DFT results

crystal; symmetry; case; method; remark; result
LaBiO4; C2/c; -; r²SCAN + spin-orbit coupling; The undoped crystal's own electrons and holes change the coefficient by 10 μV/K or more up to 10¹⁸ per cm³ at 900 K, and the second set's often at heavier doping and lower temperature too. Those values hang on the gap, and on giving electrons and holes the same relaxation time. r2SCAN usually makes a gap too narrow. HSE06 gives these bands a gap of 2.49 eV; σ/τ at zero doping and T = 900 K 0.0015 ×10¹⁸ per Ω m s
Bi2Ni4Zr2HfSb2; I-42m, no. 121; at 600 K; r2SCAN meta-GGA; -; "50% quantile of the κL-weighted phonon frequency distribution for a 100 nm grain size 54 cm⁻¹; 90% quantile of the κL-weighted phonon frequency distribution for a 100 nm grain size 134 cm⁻¹"
ZnK2P2O7; P42/mnm, no. 136; -; r2SCAN meta-GGA; -; "K RMS displacement per axis at 298 K 0.123 angstrom; Zn RMS displacement per axis at 298 K 0.095 angstrom; P RMS displacement per axis at 298 K 0.083 angstrom; O RMS displacement per axis at 298 K 0.111 angstrom"
Ge5Se6; C2/m, no. 12; -; r2SCAN meta-GGA; -; enthalpy of formation -0.15 eV per atom
Bi4GeS7; Cm, no. 8; mobile electrons; HSE06 + spin-orbit coupling; -; "max. power factor/τ (T = 300 K) 2.5 ×10¹⁰ W/(m K² s); max. power factor/τ (T = 600 K) 6.6 ×10¹⁰ W/(m K² s); max. power factor/τ (T = 900 K) 11 ×10¹⁰ W/(m K² s)"
NiTm2As2; P63/mmc, no. 194; mobile electrons; r²SCAN + spin-orbit coupling; The undoped crystal's own electrons and holes change the coefficient by 10 μV/K or more up to 10²¹ per cm³ at 300 K, up to 10²¹ at 600 K and up to 10²¹ at 900 K, and the second set's often at heavier doping and lower temperature too. Those values hang on the overlap, and on giving electrons and holes the same relaxation time. r2SCAN can close a real gap. In the DFT code and without spin-orbit coupling, HSE06 gives these bands no gap; "max. power factor/τ (T = 300 K) 3.7 ×10¹⁰ W/(m K² s); max. power factor/τ (T = 600 K) 9.2 ×10¹⁰ W/(m K² s); max. power factor/τ (T = 900 K) 14 ×10¹⁰ W/(m K² s)"
Pb3GeO5; P21, no. 4; -; r2SCAN meta-GGA; -; "highest electromechanical coupling k² in the thickness-shear mode 1.3 %; largest effective transverse piezoelectric coefficient of a clamped film 0.19 C/m2; maximum energy harvesting figure of merit 0.31 GPa"
ordered Ba0.75Sr2.25AlO4F; P422, no. 89; -; r2SCAN meta-GGA; -; "NLO coefficient d_powder 0.00 pm/V; max. d_SHG (all polarizations parallel) 0.00 pm/V"